DFT results

[revTPSS] rhombohedral BaTiO3 (space group R3m) (remark: doubtful: it includes the strain energy of another functional's geometry): E_form = -3.18 eV/atom [measured: BaTiO3 (tetragonal, P4mm): formation enthalpy -1641 kJ/mol]
[r²SCAN+D3(BJ)] Ca2O7SrTi2 (space group I4/mmm, #139): E_form = -3.45 eV/atom
[LAK] InLuO8P2 (space group I-4m2, #119): E_form = -2.84 eV/atom
[PBEsol] LiMgO3Tl (space group Imm2, #44): E_form = -1.72 eV/atom
[r²SCAN+D4] I4K3Rb (space group Cmmm, #65): E_form = -1.87 eV/atom
[WC] N3Sc2Y (space group P21/m, #11) (remark: doubtful: it includes the strain energy of another functional's geometry): E_form = -2.22 eV/atom
[optB88-vdW] NS3Y4 (space group I4/mmm, #139): E_form = -2.27 eV/atom
[HSE06] IrRhPt4Al4 (space group C2/m): E_form = -1.02 eV/atom
[r²SCAN+rVV10] Sn6SSeTe4 (space group P3m1): E_form = -0.33 eV/atom
[optB88-vdW] Cu6MoTi2 (space group P6/mmm, #191) (remark: doubtful: it includes the strain energy of another functional's geometry): E_form = -0.02 eV/atom
[HSE06] Bi6Ca3HfZr2 (space group C2/m, #12): E_form = -0.67 eV/atom
[PBEsol] CuHg3Ti4 (space group I4/mmm, #139): E_form = -0.09 eV/atom
[r2SCAN] Ge3N4O2Ti (space group P1, #1): E_form = -0.98 eV/atom
[SG4] Sc6Si2GeSe3 (space group C2/m): E_form = -1.24 eV/atom
[PBEsol] Pb6SeTe5 (space group C2/m, #12): E_form = -0.39 eV/atom
[LAK] GeSiTa2Ti2 (space group P4mm, #99): E_form = -0.48 eV/atom
[r2SCAN] Zr6Ga2Al (space group P-62m): E_form = -0.44 eV/atom
[SevenNet-l3i5 (machine-learned potential)] MgPb2Se3 (space group P-3m1): E_form = -0.75 eV/atom
[HSE06] Ca2MgPd2 (space group Immm, #71): E_form = -0.74 eV/atom
[r2SCAN] AgPdZr (space group I4mm, #107): E_form = -0.48 eV/atom
[WC] Cu3Se2TaTe2 (space group Cmm2, #35) (remark: doubtful: it includes the strain energy of another functional's geometry): E_form = -0.35 eV/atom
[SevenNet-0 (machine-learned potential)] Ba2Bi2O2STe2 (space group C2/m, #12): E_form = -1.45 eV/atom
[SCAN] CrMo (space group Fd-3m) (remark: doubtful: it includes the strain energy of another functional's geometry): E_form = 0.22 eV/atom
[PET-OMat-S (machine-learned potential)] Al3NiW2 (space group R-3m, #166): E_form = -0.21 eV/atom
[LDA] WAl2 (space group Cmcm) (remark: doubtful: it includes the strain energy of another functional's geometry): E_form = -0.12 eV/atom
[MACE-MPA-0 (machine-learned potential)] FeRhPt4 (space group Amm2): E_form = -0.08 eV/atom
[r2SCAN] PSiW2 (space group P4mm, #99): E_form = -0.25 eV/atom
[HSE06] κ-AlCCo3 (space group Pm-3m, #221) (remark: doubtful: the cells may be in different spin or electronic states, so their differences needn't come from the stated change): E_form = 0.13 eV/atom
[r2SCAN] CsRb3Te2 (space group P-4m2, #115): E_form = -1.21 eV/atom
[PBEsol] Cl6GaTl (space group R-3, #148): E_form = -0.86 eV/atom
[PBEsol] BaGa3H3Sn3Sr2 (space group R3, #146): E_form = -0.53 eV/atom
[LDA] VAg (space group P4/nmm): E_form = 0.21 eV/atom